PbTiF6 (Fm-3m), element: K by r²SCAN+U → mean binding energy of potassium atoms occupying interstitial voids 2.38 eV atom⁻¹, V_avg for K intercalation 2.38 V, relative volume change on filling with potassium 1.0 %, inserted K per f.u. 1, energy above competing phases after full K insertion 75 meV atom⁻¹
K2CoF6 (Fm-3m, no. 225), element: K by r²SCAN+U → mean binding energy of potassium atoms occupying interstitial voids 4.97 eV atom⁻¹, V_avg for K intercalation 4.97 V, relative volume change on filling with potassium 23.9 %, energy above competing phases after full K insertion -10 meV atom⁻¹
SrTiF6 (Fm-3m), element: K by r²SCAN+U → mean binding energy of potassium atoms occupying interstitial voids 2.23 eV atom⁻¹, V_avg for K intercalation 2.23 V, relative volume change on filling with potassium 1.5 %, energy above competing phases after full K insertion 77 meV atom⁻¹, abs(ΔV) per K atom added 2.4 Å³